Relaxed structures from a DFT study of these cases, among others:
- the reaction O(surface) + 2 HF(g) → 2 F(surface) + H2O(g) on a rearranged form of fluorinated α-Al2O3(1-102), with terminal F and bridging F, after replacing 0.8 O per nm² by 2 F each
- the reaction O(surface) + F2(g) → 2 F(surface) + 1/2 O2(g) on a rearranged form of fluorinated α-Al2O3(1-102), with terminal F and bridging F, after replacing 0.8 O per nm² by 2 F each
- the removal of one surface atom as AlF3(g) on a rearranged form of fluorinated α-Al2O3(1-102), with terminal F and bridging F, after replacing 0.8 O per nm² by 2 F each
- the reaction O(surface) + 2 HF(g) → 2 F(surface) + H2O(g) on a rearranged form of fluorinated α-Al2O3(1-102), with terminal F and bridging F, after replacing 1.6 O per nm² by 2 F each
- the reaction O(surface) + F2(g) → 2 F(surface) + 1/2 O2(g) on a rearranged form of fluorinated α-Al2O3(1-102), with terminal F and bridging F, after replacing 1.6 O per nm² by 2 F each
- the removal of one surface atom as AlF3(g) on a rearranged form of fluorinated α-Al2O3(1-102), with terminal F and bridging F, after replacing 1.6 O per nm² by 2 F each
- the reaction O(surface) + 2 HF(g) → 2 F(surface) + H2O(g) on a rearranged form of fluorinated α-Al2O3(1-102), with terminal F and bridging F, after replacing 2.5 O per nm² by 2 F each
- the reaction O(surface) + F2(g) → 2 F(surface) + 1/2 O2(g) on a rearranged form of fluorinated α-Al2O3(1-102), with terminal F and bridging F, after replacing 2.5 O per nm² by 2 F each

They can include metastable forms and reference structures, such as a clean host or a free molecule. Learned potentials proposed many of the starting structures, and made any amorphous part.

The surface at one coverage (Al60F46O67), relaxed in r2SCAN+rVV10 with the first 60 atoms held:
173
Lattice="10.7983 0 0 0.6738 11.2722 0 0 0 31" pbc="T T F"
F 8.85 0.266 2
F 0.411 1.904 2.001
F 4.666 2.52 2.001
F 7.025 4.159 2.001
F 0.482 4.775 2.001
F 2.84 6.413 2.001
F 7.095 7.029 2
F 9.453 8.667 2.001
F 2.911 9.284 2.001
F 5.269 10.922 2.001
F 1.98 0.335 3.452
F 6.678 0.714 3.452
F 8.594 2.59 3.452
F 2.493 2.968 3.452
F 4.409 4.844 3.452
F 9.107 5.222 3.452
F 11.023 7.099 3.452
F 4.922 7.477 3.452
F 6.838 9.353 3.452
F 0.738 9.731 3.452
Al 8.525 0.551 3.565
Al 0.829 1.789 3.566
Al 4.34 2.805 3.566
Al 7.442 4.043 3.565
Al 10.954 5.06 3.566
Al 3.258 6.297 3.566
Al 6.769 7.314 3.565
Al 9.871 8.552 3.565
Al 2.585 9.569 3.565
Al 5.686 10.806 3.566
O 10.213 0.896 4.395
O 4.372 1.134 4.395
O 6.029 3.15 4.395
O 10.986 3.389 4.395
O 1.844 5.405 4.395
O 6.802 5.643 4.395
O 8.458 7.659 4.395
O 2.617 7.898 4.395
O 4.273 9.914 4.395
O 9.231 10.152 4.395
Al 2.865 0.33 5.176
Al 6.187 1.45 5.176
Al 9.479 2.585 5.176
Al 2.002 3.704 5.176
Al 5.295 4.839 5.176
Al 8.616 5.959 5.176
Al 1.11 7.094 5.176
Al 4.431 8.213 5.176
Al 7.724 9.348 5.176
Al 11.045 10.468 5.176
O 8.004 1.367 5.489
O 1.796 1.802 5.488
O 3.819 3.622 5.489
O 8.411 4.057 5.489
O 10.433 5.876 5.489
O 4.226 6.311 5.488
O 6.248 8.13 5.489
O 10.84 8.565 5.488
O 2.063 10.385 5.489
O 6.655 10.82 5.489
O 5.478 1.726 6.85
O 5.912 4.404 6.845
O 7.922 6.238 6.842
O 8.345 8.917 6.846
O 10.094 2.142 6.857
O 1.304 3.984 6.856
O 1.73 6.668 6.863
O 3.733 8.49 6.852
O 10.357 10.748 6.861
O 4.145 11.176 6.853
Al 8.581 0.93 7.194
Al 1.107 2.056 7.194
Al 4.394 3.188 7.198
Al 7.728 4.295 7.195
Al 11.014 5.44 7.195
Al 3.551 6.566 7.196
Al 6.836 7.695 7.187
Al 10.161 8.808 7.194
Al 2.648 9.942 7.194
Al 5.964 11.062 7.19
O 7.09 0.078 7.876
O 1.228 0.351 7.94
O 2.902 2.349 7.925
O 7.842 2.591 7.906
O 9.533 4.579 7.871
O 3.648 4.85 7.869
O 5.351 6.861 7.895
O 10.285 7.11 7.913
O 1.165 9.114 7.942
O 6.086 9.362 7.904
Al 3.046 0.643 8.627
Al 6.328 1.768 8.608
Al 9.638 2.893 8.639
Al 2.175 4.048 8.628
Al 5.484 5.149 8.593
Al 8.771 6.261 8.595
Al 1.325 7.388 8.643
Al 7.885 9.658 8.616
Al 11.188 10.801 8.643
Al 4.614 8.515 8.652
O 4.829 0.531 8.993
O 9.437 0.983 9.029
O 0.664 2.804 8.987
O 5.258 3.214 8.986
O 7.283 5.043 8.969
O 1.085 5.491 9.021
O 3.134 7.311 9.021
O 7.707 7.737 8.966
O 9.714 9.566 8.974
O 3.519 9.985 8.976
O 6.879 1.291 10.238
O 4.766 5.382 10.208
O 9.35 5.796 10.217
O 8.966 3.163 10.347
O 2.771 3.587 10.338
O 0.618 7.674 10.35
O 7.203 9.924 10.313
O 2.351 0.882 10.37
O 5.242 8.126 10.355
O 1.003 10.368 10.386
Al 1.302 2.367 10.619
Al 10.245 9.062 10.63
Al 2.854 10.243 10.624
Al 5.535 0.137 10.672
Al 8.567 1.318 10.688
Al 4.736 3.658 10.713
Al 7.913 4.767 10.726
Al 11.032 5.78 10.673
Al 3.901 6.822 10.714
Al 7.111 7.985 10.687
F 6.467 3.796 11.281
F 7.088 6.319 11.297
F 4.601 1.831 11.368
O 8.791 8.429 11.421
O 9.586 10.892 11.438
O 10.691 1.623 11.51
O 0.558 4.096 11.467
O 2.354 6.097 11.476
O 2.942 8.645 11.483
O 4.637 10.614 11.461
Al 2.357 4.387 11.997
Al 11.301 11.187 12.033
Al 9.823 3.188 12.084
Al 1.544 7.639 12.065
Al 8.126 9.958 12.096
Al 3.24 0.863 12.246
Al 4.691 8.872 12.268
F 6.315 0.008 12.369
F 8.494 1.996 12.437
F 2.176 2.382 12.389
F 4.073 4.106 12.364
F 8.718 4.551 12.376
F 10.911 6.502 12.382
F 4.575 7.057 12.421
F 6.557 8.757 12.433
F 11.218 9.124 12.43
F 2.297 11.073 12.477
F 3.787 0.986 13.786
F 10.407 3.372 13.843
F 1.986 4.546 13.767
F 1.841 7.522 13.847
F 4.307 9.305 13.821
F 8.723 9.912 13.776
F 10.859 11.254 13.762
Al 0.673 4.283 14.86
Al 10.133 10.024 14.873
F 9.992 8.184 15.008
F 11 5.913 15.072
F 1.026 9.488 15.231
Al 0.874 7.68 15.31
F 1.007 3.472 16.217
F 9.578 10.765 16.213
F 1.597 7.301 16.721

The surface at one coverage (Al60F48O66), relaxed in r2SCAN+rVV10 with the first 60 atoms held:
174
Lattice="10.7983 0 0 0.6738 11.2722 0 0 0 31" pbc="T T F"
F 8.85 0.266 2
F 0.411 1.904 2.001
F 4.666 2.52 2.001
F 7.025 4.159 2.001
F 0.482 4.775 2.001
F 2.84 6.413 2.001
F 7.095 7.029 2
F 9.453 8.667 2.001
F 2.911 9.284 2.001
F 5.269 10.922 2.001
F 1.98 0.335 3.452
F 6.678 0.714 3.452
F 8.594 2.59 3.452
F 2.493 2.968 3.452
F 4.409 4.844 3.452
F 9.107 5.222 3.452
F 11.023 7.099 3.452
F 4.922 7.477 3.452
F 6.838 9.353 3.452
F 0.738 9.731 3.452
Al 8.525 0.551 3.565
Al 0.829 1.789 3.566
Al 4.34 2.805 3.566
Al 7.442 4.043 3.565
Al 10.954 5.06 3.566
Al 3.258 6.297 3.566
Al 6.769 7.314 3.565
Al 9.871 8.552 3.565
Al 2.585 9.569 3.565
Al 5.686 10.806 3.566
O 10.213 0.896 4.395
O 4.372 1.134 4.395
O 6.029 3.15 4.395
O 10.986 3.389 4.395
O 1.844 5.405 4.395
O 6.802 5.643 4.395
O 8.458 7.659 4.395
O 2.617 7.898 4.395
O 4.273 9.914 4.395
O 9.231 10.152 4.395
Al 2.865 0.33 5.176
Al 6.187 1.45 5.176
Al 9.479 2.585 5.176
Al 2.002 3.704 5.176
Al 5.295 4.839 5.176
Al 8.616 5.959 5.176
Al 1.11 7.094 5.176
Al 4.431 8.213 5.176
Al 7.724 9.348 5.176
Al 11.045 10.468 5.176
O 8.004 1.367 5.489
O 1.796 1.802 5.488
O 3.819 3.622 5.489
O 8.411 4.057 5.489
O 10.433 5.876 5.489
O 4.226 6.311 5.488
O 6.248 8.13 5.489
O 10.84 8.565 5.488
O 2.063 10.385 5.489
O 6.655 10.82 5.489
O 5.912 4.407 6.843
O 7.92 6.246 6.847
O 5.484 1.722 6.85
O 10.1 2.148 6.854
O 1.303 3.982 6.853
O 1.732 6.678 6.854
O 3.732 8.491 6.86
O 8.331 8.916 6.853
O 10.343 10.738 6.854
O 4.156 11.168 6.857
Al 8.58 0.933 7.19
Al 1.119 2.053 7.198
Al 4.394 3.182 7.2
Al 7.724 4.294 7.195
Al 11.021 5.436 7.187
Al 3.554 6.555 7.194
Al 6.822 7.697 7.191
Al 10.144 8.811 7.185
Al 2.649 9.95 7.2
Al 5.973 11.068 7.198
O 7.094 0.077 7.877
O 1.218 0.335 7.886
O 2.909 2.341 7.91
O 7.85 2.594 7.902
O 9.534 4.588 7.873
O 3.642 4.845 7.87
O 5.344 6.858 7.912
O 10.281 7.121 7.915
O 1.153 9.117 7.939
O 6.083 9.363 7.933
Al 3.061 0.633 8.62
Al 6.34 1.776 8.616
Al 9.67 2.899 8.623
Al 2.171 4.027 8.646
Al 5.471 5.122 8.606
Al 8.766 6.265 8.591
Al 1.319 7.403 8.613
Al 7.869 9.673 8.631
Al 11.204 10.805 8.61
Al 4.58 8.529 8.661
O 4.858 0.529 9.01
O 9.447 0.972 8.986
O 0.683 2.805 9.01
O 5.262 3.215 8.982
O 7.28 5.05 8.965
O 1.084 5.508 8.977
O 3.115 7.302 9.021
O 7.708 7.75 8.99
O 9.688 9.57 8.985
O 3.504 9.982 9.009
O 2.333 0.843 10.246
O 6.958 1.279 10.236
O 4.751 5.351 10.217
O 9.345 5.82 10.221
O 8.94 3.158 10.329
O 2.755 3.606 10.346
O 0.604 7.692 10.369
O 5.208 8.099 10.366
O 7.238 9.919 10.383
O 0.941 10.365 10.371
Al 8.659 1.292 10.624
Al 11.061 5.802 10.587
Al 10.292 9.143 10.611
Al 5.522 0.312 10.745
Al 1.436 2.288 10.671
Al 7.883 4.766 10.713
Al 3.851 6.757 10.676
Al 7.035 7.986 10.656
Al 2.8 10.386 10.694
Al 4.671 3.611 10.758
F 4.705 1.864 11.307
F 6.452 3.819 11.287
F 7.079 6.338 11.27
O 10.615 1.625 11.369
O 2.24 6.12 11.44
F 4.762 10.509 11.373
O 0.488 4.243 11.45
O 8.877 8.371 11.532
O 2.973 8.722 11.466
O 9.579 10.883 11.5
Al 9.888 3.262 11.944
Al 1.61 7.732 12.021
Al 2.241 4.378 12.115
Al 8.087 9.997 12.105
Al 11.312 11.251 12.09
Al 4.682 8.774 12.238
F 8.709 4.528 12.339
F 6.277 0.011 12.435
F 1.988 2.594 12.421
F 3.988 4.172 12.405
F 4.486 7.001 12.409
F 6.551 8.692 12.394
F 2.207 10.983 12.403
F 8.443 1.972 12.532
F 10.675 6.65 12.486
F 11.189 9.105 12.47
Al 9.305 7.729 13.257
F 10.306 2.942 13.637
F 10.173 0.425 13.748
F 1.905 7.454 13.744
F 4.423 9.389 13.745
F 8.73 9.4 13.69
F 1.692 4.966 13.772
F 8.137 6.69 13.765
Al 9.043 1.764 14.32
F 10.434 7.536 14.656
F 8.154 3.412 14.759
Al 0.959 6.285 14.762
F 7.866 0.752 14.867
F 10.4 5.076 15.18
F 9.891 2.332 15.916
Al 9.29 3.981 15.927
F 1.679 6.346 16.224
F 8.778 4.561 17.349

The surface at one coverage (Al60F48O66), relaxed in r2SCAN+rVV10 with the first 60 atoms held:
174
Lattice="10.7983 0 0 0.6738 11.2722 0 0 0 31" pbc="T T F"
F 8.85 0.266 2
F 0.411 1.904 2.001
F 4.666 2.52 2.001
F 7.025 4.159 2.001
F 0.482 4.775 2.001
F 2.84 6.413 2.001
F 7.095 7.029 2
F 9.453 8.667 2.001
F 2.911 9.284 2.001
F 5.269 10.922 2.001
F 1.98 0.335 3.452
F 6.678 0.714 3.452
F 8.594 2.59 3.452
F 2.493 2.968 3.452
F 4.409 4.844 3.452
F 9.107 5.222 3.452
F 11.023 7.099 3.452
F 4.922 7.477 3.452
F 6.838 9.353 3.452
F 0.738 9.731 3.452
Al 8.525 0.551 3.565
Al 0.829 1.789 3.566
Al 4.34 2.805 3.566
Al 7.442 4.043 3.565
Al 10.954 5.06 3.566
Al 3.258 6.297 3.566
Al 6.769 7.314 3.565
Al 9.871 8.552 3.565
Al 2.585 9.569 3.565
Al 5.686 10.806 3.566
O 10.213 0.896 4.395
O 4.372 1.134 4.395
O 6.029 3.15 4.395
O 10.986 3.389 4.395
O 1.844 5.405 4.395
O 6.802 5.643 4.395
O 8.458 7.659 4.395
O 2.617 7.898 4.395
O 4.273 9.914 4.395
O 9.231 10.152 4.395
Al 2.865 0.33 5.176
Al 6.187 1.45 5.176
Al 9.479 2.585 5.176
Al 2.002 3.704 5.176
Al 5.295 4.839 5.176
Al 8.616 5.959 5.176
Al 1.11 7.094 5.176
Al 4.431 8.213 5.176
Al 7.724 9.348 5.176
Al 11.045 10.468 5.176
O 8.004 1.367 5.489
O 1.796 1.802 5.488
O 3.819 3.622 5.489
O 8.411 4.057 5.489
O 10.433 5.876 5.489
O 4.226 6.311 5.488
O 6.248 8.13 5.489
O 10.84 8.565 5.488
O 2.063 10.385 5.489
O 6.655 10.82 5.489
O 5.917 4.383 6.838
O 7.921 6.238 6.85
O 8.341 8.913 6.849
O 5.486 1.731 6.856
O 10.1 2.156 6.859
O 1.308 3.986 6.859
O 1.729 6.672 6.854
O 3.732 8.491 6.85
O 10.35 10.742 6.856
O 4.156 11.171 6.851
Al 8.585 0.926 7.193
Al 1.122 2.05 7.199
Al 4.377 3.165 7.19
Al 7.738 4.288 7.191
Al 11.02 5.446 7.193
Al 3.544 6.565 7.2
Al 6.826 7.699 7.186
Al 10.157 8.818 7.192
Al 2.65 9.95 7.207
Al 5.968 11.066 7.2
O 7.097 0.078 7.883
O 1.22 0.339 7.888
O 2.907 2.339 7.917
O 7.845 2.597 7.918
O 9.528 4.587 7.886
O 3.659 4.848 7.898
O 5.349 6.825 7.856
O 10.281 7.119 7.917
O 1.155 9.115 7.942
O 6.091 9.36 7.91
Al 5.474 5.122 8.53
Al 3.045 0.608 8.638
Al 6.329 1.769 8.628
Al 9.675 2.894 8.63
Al 2.162 4.032 8.649
Al 8.764 6.285 8.593
Al 1.338 7.407 8.636
Al 4.578 8.523 8.629
Al 7.878 9.666 8.625
Al 11.227 10.804 8.644
O 4.856 0.547 8.997
O 9.451 0.982 8.991
O 0.688 2.812 9.025
O 5.254 3.254 9.02
O 7.249 5.059 8.972
O 1.081 5.505 8.987
O 3.121 7.296 9.012
O 7.715 7.754 8.991
O 9.696 9.574 8.983
O 3.519 9.979 9
F 4.717 5.42 10.212
O 9.321 5.806 10.228
O 5.245 8.006 10.204
O 2.327 0.826 10.259
O 6.927 1.278 10.252
O 2.785 3.622 10.338
O 8.93 3.16 10.356
O 0.587 7.663 10.371
O 7.221 9.911 10.379
O 0.962 10.359 10.389
Al 8.636 1.279 10.615
Al 11.037 5.825 10.581
Al 6.947 8.028 10.634
Al 10.325 9.144 10.606
Al 5.477 0.258 10.75
Al 1.46 2.273 10.675
Al 7.885 4.744 10.682
Al 4.632 3.51 10.773
Al 2.974 10.326 10.807
Al 3.837 7.121 10.862
F 4.7 1.84 11.345
F 6.386 3.889 11.266
F 7.062 6.326 11.268
F 4.739 10.59 11.32
O 10.626 1.645 11.383
O 2.936 8.623 11.447
O 0.491 4.285 11.462
O 2.32 6.144 11.503
O 8.92 8.404 11.529
O 9.574 10.906 11.464
Al 9.937 3.262 11.955
Al 2.245 4.425 12.145
Al 1.591 7.725 12.096
Al 8.093 10 12.056
Al 11.334 11.239 12.064
F 2.003 2.624 12.409
F 4.019 4.173 12.365
F 8.679 4.504 12.369
F 4.796 6.737 12.433
F 6.618 8.52 12.409
F 2.222 10.962 12.442
F 6.95 11.256 12.44
F 8.357 1.957 12.531
F 10.669 6.682 12.5
F 11.187 9.125 12.491
Al 9.293 7.843 13.27
Al 6.201 6.944 13.549
F 10.076 0.433 13.683
F 10.307 2.884 13.675
O 8.015 6.791 13.743
F 8.697 9.512 13.674
F 1.637 4.924 13.777
F 1.829 7.397 13.816
F 6.347 5.203 14.024
Al 8.955 1.848 14.232
F 9.985 5.268 14.603
F 8.157 3.417 14.651
Al 8.102 5.23 14.692
Al 0.714 6.222 14.7
F 10.377 7.699 14.65
F 5.531 7.791 14.781
F 8.229 0.928 15.363
F 1.276 6.117 16.222
F 7.905 5.538 16.289

The surface at one coverage (Al60F48O66), relaxed in r2SCAN+rVV10 with the first 60 atoms held:
174
Lattice="10.7983 0 0 0.6738 11.2722 0 0 0 31" pbc="T T F"
F 8.85 0.266 2
F 0.411 1.904 2.001
F 4.666 2.52 2.001
F 7.025 4.159 2.001
F 0.482 4.775 2.001
F 2.84 6.413 2.001
F 7.095 7.029 2
F 9.453 8.667 2.001
F 2.911 9.284 2.001
F 5.269 10.922 2.001
F 1.98 0.335 3.452
F 6.678 0.714 3.452
F 8.594 2.59 3.452
F 2.493 2.968 3.452
F 4.409 4.844 3.452
F 9.107 5.222 3.452
F 11.023 7.099 3.452
F 4.922 7.477 3.452
F 6.838 9.353 3.452
F 0.738 9.731 3.452
Al 8.525 0.551 3.565
Al 0.829 1.789 3.566
Al 4.34 2.805 3.566
Al 7.442 4.043 3.565
Al 10.954 5.06 3.566
Al 3.258 6.297 3.566
Al 6.769 7.314 3.565
Al 9.871 8.552 3.565
Al 2.585 9.569 3.565
Al 5.686 10.806 3.566
O 10.213 0.896 4.395
O 4.372 1.134 4.395
O 6.029 3.15 4.395
O 10.986 3.389 4.395
O 1.844 5.405 4.395
O 6.802 5.643 4.395
O 8.458 7.659 4.395
O 2.617 7.898 4.395
O 4.273 9.914 4.395
O 9.231 10.152 4.395
Al 2.865 0.33 5.176
Al 6.187 1.45 5.176
Al 9.479 2.585 5.176
Al 2.002 3.704 5.176
Al 5.295 4.839 5.176
Al 8.616 5.959 5.176
Al 1.11 7.094 5.176
Al 4.431 8.213 5.176
Al 7.724 9.348 5.176
Al 11.045 10.468 5.176
O 8.004 1.367 5.489
O 1.796 1.802 5.488
O 3.819 3.622 5.489
O 8.411 4.057 5.489
O 10.433 5.876 5.489
O 4.226 6.311 5.488
O 6.248 8.13 5.489
O 10.84 8.565 5.488
O 2.063 10.385 5.489
O 6.655 10.82 5.489
O 5.483 1.723 6.846
O 5.917 4.412 6.841
O 7.923 6.251 6.847
O 10.1 2.146 6.855
O 1.303 3.98 6.851
O 1.73 6.674 6.857
O 3.728 8.486 6.86
O 8.331 8.918 6.852
O 10.344 10.739 6.861
O 4.153 11.164 6.855
Al 8.584 0.938 7.195
Al 1.114 2.041 7.197
Al 4.398 3.183 7.195
Al 7.732 4.297 7.197
Al 11.018 5.435 7.181
Al 3.553 6.56 7.192
Al 6.827 7.709 7.195
Al 10.141 8.812 7.194
Al 2.642 9.942 7.201
Al 5.971 11.065 7.197
O 7.095 0.081 7.877
O 1.212 0.323 7.892
O 2.91 2.337 7.901
O 7.852 2.598 7.898
O 9.539 4.591 7.876
O 3.646 4.848 7.864
O 5.345 6.866 7.915
O 10.287 7.119 7.926
O 6.08 9.365 7.926
O 1.153 9.105 7.953
Al 3.061 0.625 8.61
Al 6.342 1.776 8.599
Al 9.673 2.9 8.637
Al 2.177 4.015 8.62
Al 5.479 5.132 8.597
Al 8.757 6.28 8.59
Al 1.32 7.395 8.627
Al 11.179 10.798 8.63
Al 4.597 8.523 8.669
Al 7.862 9.683 8.653
O 4.849 0.531 9.001
O 9.448 0.991 9.015
O 0.693 2.802 9.011
O 5.269 3.218 8.967
O 7.283 5.062 8.966
O 1.096 5.495 8.974
O 3.12 7.299 9.03
O 7.697 7.761 8.99
O 9.69 9.559 8.99
O 3.516 9.968 9.012
O 2.334 0.817 10.234
O 6.937 1.317 10.221
O 4.771 5.35 10.214
O 9.336 5.846 10.226
O 8.97 3.205 10.324
O 2.77 3.599 10.317
O 0.57 7.617 10.444
O 5.227 8.107 10.402
O 7.165 9.973 10.376
O 0.94 10.334 10.363
Al 11.041 5.749 10.542
Al 5.536 0.31 10.73
Al 8.614 1.357 10.67
Al 1.45 2.266 10.657
Al 4.728 3.595 10.731
Al 7.895 4.786 10.714
Al 3.87 6.754 10.68
Al 7.113 8.015 10.705
Al 10.226 9.079 10.657
Al 2.783 10.354 10.668
F 4.698 1.85 11.29
F 6.48 3.816 11.277
F 7.077 6.352 11.31
O 10.687 1.673 11.438
O 2.956 8.686 11.449
O 9.588 10.923 11.441
O 0.48 4.259 11.498
O 2.32 6.104 11.467
O 8.756 8.468 11.479
F 4.725 10.506 11.478
Al 9.837 3.235 12.038
Al 2.335 4.335 12.008
Al 11.319 11.259 11.977
Al 1.59 7.671 12.072
Al 8.139 10.031 12.123
Al 4.666 8.779 12.18
F 6.296 0.048 12.43
F 8.522 2.043 12.425
F 2.057 2.563 12.374
F 4.07 4.132 12.363
F 8.694 4.598 12.356
F 2.213 10.961 12.372
F 4.518 7.028 12.46
F 6.45 8.794 12.535
F 11.199 9.063 12.476
F 11.011 6.486 12.86
F 10.172 0.174 13.672
F 1.886 4.743 13.693
F 10.361 3.621 13.821
F 2.151 7.664 13.813
F 4.013 9.263 13.791
F 8.841 9.969 13.804
Al 11.04 5.189 14.126
Al 10.346 10.192 14.817
F 9.736 6.104 14.928
F 1.425 9.952 14.9
Al 2.732 8.795 15.085
F 10.213 8.473 15.247
F 0.957 5.558 15.721
Al 10.799 7.048 16.156
F 1.592 7.84 16.2
F 9.953 10.99 16.184
F 3.83 9.011 16.28
F 10.117 6.95 17.626

The surface at one coverage (Al60F52O64), relaxed in r2SCAN+rVV10 with the first 60 atoms held:
176
Lattice="10.7983 0 0 0.6738 11.2722 0 0 0 31" pbc="T T F"
F 8.85 0.266 2
F 0.411 1.904 2.001
F 4.666 2.52 2.001
F 7.025 4.159 2.001
F 0.482 4.775 2.001
F 2.84 6.413 2.001
F 7.095 7.029 2
F 9.453 8.667 2.001
F 2.911 9.284 2.001
F 5.269 10.922 2.001
F 1.98 0.335 3.452
F 6.678 0.714 3.452
F 8.594 2.59 3.452
F 2.493 2.968 3.452
F 4.409 4.844 3.452
F 9.107 5.222 3.452
F 11.023 7.099 3.452
F 4.922 7.477 3.452
F 6.838 9.353 3.452
F 0.738 9.731 3.452
Al 8.525 0.551 3.565
Al 0.829 1.789 3.566
Al 4.34 2.805 3.566
Al 7.442 4.043 3.565
Al 10.954 5.06 3.566
Al 3.258 6.297 3.566
Al 6.769 7.314 3.565
Al 9.871 8.552 3.565
Al 2.585 9.569 3.565
Al 5.686 10.806 3.566
O 10.213 0.896 4.395
O 4.372 1.134 4.395
O 6.029 3.15 4.395
O 10.986 3.389 4.395
O 1.844 5.405 4.395
O 6.802 5.643 4.395
O 8.458 7.659 4.395
O 2.617 7.898 4.395
O 4.273 9.914 4.395
O 9.231 10.152 4.395
Al 2.865 0.33 5.176
Al 6.187 1.45 5.176
Al 9.479 2.585 5.176
Al 2.002 3.704 5.176
Al 5.295 4.839 5.176
Al 8.616 5.959 5.176
Al 1.11 7.094 5.176
Al 4.431 8.213 5.176
Al 7.724 9.348 5.176
Al 11.045 10.468 5.176
O 8.004 1.367 5.489
O 1.796 1.802 5.488
O 3.819 3.622 5.489
O 8.411 4.057 5.489
O 10.433 5.876 5.489
O 4.226 6.311 5.488
O 6.248 8.13 5.489
O 10.84 8.565 5.488
O 2.063 10.385 5.489
O 6.655 10.82 5.489
O 5.487 1.74 6.848
O 5.917 4.388 6.843
O 3.722 8.483 6.846
O 8.35 8.918 6.845
O 4.151 11.171 6.848
O 10.101 2.154 6.865
O 1.306 3.987 6.864
O 7.921 6.233 6.853
O 1.719 6.665 6.861
O 10.354 10.745 6.859
Al 8.59 0.931 7.188
Al 1.129 2.044 7.203
Al 4.377 3.164 7.188
Al 7.74 4.293 7.189
Al 11.015 5.449 7.201
Al 3.535 6.566 7.198
Al 6.826 7.698 7.188
Al 10.164 8.817 7.197
Al 2.647 9.943 7.207
Al 5.962 11.067 7.191
O 7.101 0.099 7.854
O 1.221 0.332 7.893
O 2.911 2.338 7.915
O 7.853 2.606 7.928
O 9.524 4.591 7.903
O 3.657 4.849 7.905
O 5.342 6.824 7.856
O 10.273 7.118 7.926
O 1.155 9.108 7.946
O 6.078 9.351 7.858
Al 5.465 5.127 8.533
Al 3.057 0.604 8.628
Al 6.337 1.761 8.622
Al 9.687 2.891 8.632
Al 8.76 6.296 8.613
Al 4.595 8.513 8.619
Al 7.885 9.691 8.584
Al 11.223 10.795 8.65
Al 2.155 4.038 8.651
Al 1.321 7.398 8.658
O 4.864 0.553 8.972
O 9.45 0.979 9.012
O 0.699 2.801 9.024
O 5.267 3.252 9.02
O 7.24 5.067 8.986
O 1.064 5.501 9.016
O 3.117 7.292 9.009
O 7.698 7.749 8.976
O 9.697 9.591 8.994
O 3.533 9.967 8.996
F 4.745 5.416 10.23
O 5.253 7.986 10.215
O 7.164 9.961 10.216
O 2.352 0.807 10.254
O 6.946 1.284 10.258
O 2.806 3.611 10.332
O 9.294 5.793 10.273
O 8.965 3.168 10.37
O 0.556 7.661 10.369
O 0.931 10.363 10.388
Al 8.644 1.271 10.638
Al 7.895 4.695 10.638
Al 6.972 8.237 10.601
Al 10.282 9.146 10.644
Al 5.546 0.168 10.697
Al 1.493 2.259 10.668
Al 11.02 5.818 10.652
Al 4.649 3.459 10.76
Al 3.809 7.121 10.826
Al 3.026 10.306 10.795
F 4.736 1.797 11.328
F 6.429 3.863 11.276
F 8.848 8.329 11.258
F 4.772 10.561 11.314
O 10.692 1.587 11.371
F 7.034 6.298 11.415
O 2.916 8.609 11.434
O 0.506 4.225 11.462
O 2.368 6.137 11.483
O 9.564 10.906 11.64
Al 9.985 3.153 11.969
Al 11.42 11.184 12.046
Al 2.284 4.415 12.115
Al 1.542 7.713 12.077
F 4.071 4.149 12.347
F 2.06 2.607 12.401
F 6.636 8.443 12.363
F 11.14 9.137 12.418
F 2.301 10.923 12.431
F 8.504 1.993 12.46
F 8.711 4.464 12.492
F 10.889 6.562 12.489
F 6.907 11.218 12.489
F 4.754 6.754 12.553
Al 8.444 10.742 13.028
Al 6.397 6.852 13.113
F 8.354 6.742 13.459
F 10.232 0.325 13.726
F 10.418 2.812 13.673
F 1.765 4.958 13.742
F 6.625 5.193 13.795
F 1.792 7.529 13.837
F 8.572 9.283 13.899
Al 8.368 4.987 14.284
F 7.907 0.594 14.366
F 10.122 5.097 14.461
Al 9.299 1.741 14.552
Al 0.717 6.258 14.558
F 8.239 3.287 14.746
F 6.584 7.661 14.679
F 10.205 7.53 14.889
Al 8.433 7.779 15.115
F 8.2 6.018 15.709
F 9.803 1.582 16.093
F 1.277 6.068 16.087
F 8.319 8.691 16.468
